First-principles data

r²SCAN gives F at the Σ = 9 (221)[1-10] symmetric tilt grain boundary in fcc Rh (occupying Rh lattice sites, 4.62 solutes per nm²) (remark: the solute changed the boundary's structure) a shortest F-Rh distance of 2.14 Å, a shortest F-F distance of 2.69 Å, a Bader charge of the F solute of -0.67 e and an expansion normal to the boundary, relative to the clean one of -0.13 Å.